First-principles data

We ran harmonic transition-state theory on RPBE//rev-vdW-DF2 on the reaction cyclo[C(CH2CH3)CH2CHCHCHCH]* → PhEt* + H* on Ru(10-15) (PhEt: ethylbenzene) and found that its base-10 logarithm of the forward reaction rate constant in s⁻¹ at 200 °C is 9.4, its base-10 logarithm of the forward reaction rate constant in s⁻¹ at 300 °C is 10.1, its base-10 logarithm of the forward reaction rate constant in s⁻¹ at 400 °C is 10.6 and its log10(k_rev/s⁻¹) at 300 °C, per site at unit coverages is 4.6.

When the etch step (*N)2SiF2 + HF(g) + NH3(g) → (*N)SiF3 + *NH + NH3(g) (HF breaking the Si-N back bond, with NH3 as the proton's relay; once the site has reacted with 1 HF) on amorphous Si3N4 surface with 4.3 F/nm² and 4.3 NH/nm² (at the Si that starts bonded to F at 1.58, F at 1.58, N at 1.72 and N at 1.74 Å, whose 1.72 Å bond breaks, 1.16 nm² cell) is calculated with r²SCAN+rVV10 (remark: not checked against measurements; its edge-sharing tetrahedra may be unusually reactive; one patch of a glass that a learned potential made; one site of one small amorphous model; the surface is metastable, as it has a lower form), the energy of the separated products relative to the separated reactants is -1.09 eV and the reaction energy from separated reactants to adsorbed products is -1.53 eV.

When the aqueous oxidation of the Si-H bond of Si(SiH3)(PH2)(OH)-H (a cluster model of silicon with phosphorus) by H2O2 (3 further explicit waters, etchant at 1 mol/L, multistep oxidation) is calculated with DLPNO-CCSD(T)/CBS//B3LYP-D4 plus ωB97M-V/SMD solvation (remark: this method missed its lab check; the change with temperature is unreliable), the log10 of the per-bond transition state theory rate in s⁻¹ at 80 °C in 1 M etchant is -6.4.

When the Σ15 (5-12)[11-2] symmetric tilt grain boundary in fluorite CoSi2 is calculated with r²SCAN (remark: a lower structure may exist), the min. Co-Co interatomic distance, d_min is 2.60 Å, the smallest distance between an cobalt atom and any silicon atom is 2.13 Å and the min. Si-Si interatomic distance, d_min is 2.26 Å.

We ran ωB97M-V//ωB97X-D3(BJ) on the gas-phase dissociative ionization e⁻ + AsH2(OtBu) → AsH2 + OtBu⁺ (rearranged) + 2 e⁻ (remark: not checked against measurements) and found that its E_th (thermochemical, 0 K) is 8.60 eV.

When F–H bond scission of HF* to F* + H* over the Si termination of tetragonal WSi2(112) is calculated with r²SCAN+rVV10//rev-vdW-DF2 (remark: the same calculation in rev-vdW-DF2 missed its lab check), the activation barrier relative to the adsorbed reactant is 0.29 eV and the transition-state energy referenced to the vapour-phase reactant is -0.01 eV.

When a Zn atom (neighbours O at 1.95, 2.00, 2.06 and 2.23 Å; nearest metal Zn at 2.73 Å; 1.96 Å from the defect) at an O vacancy (charge +1; the missing O was bonded to 1 Ga and 2 Zn; nearest metals Zn at 1.6 Å, Zn at 2.0 Å, Ga at 2.8 Å, Ga at 3.2 Å and Ga at 3.4 Å) in amorphous Ga-Zn-O with Ga:Zn = 1:1 is calculated with HSE06 on r²SCAN geometries (remark: not checked against measurements; a learned potential made the glass; the isotropic part lacks core polarization; this form is never the stable one in HSE06), the contact hyperfine coupling to the Zn-67 nucleus is 126 MHz, the smallest-magnitude principal value of the ⁶⁷Zn hyperfine tensor is 118 MHz, the zinc-67 principal hyperfine parameter A of intermediate magnitude is 120 MHz and the largest-magnitude principal component of the zinc-67 hyperfine interaction is 141 MHz.

When Ti(OMe)4 adsorbed on Si(100)-(2×1), with one Cl on each dimer atom (coverage 0.85 per nm², intact) is calculated with r²SCAN+rVV10 (remark: at best metastable, as a reacted form is lower in r2SCAN+rVV10), the adsorption-induced deformation energy of the surface is 0.00 eV, the adsorbate contribution to the deformation energy is 0.03 eV, the interaction energy between the distorted adsorbate and distorted surface is -0.54 eV and the non-local van der Waals contribution to the adsorption energy is -0.35 eV.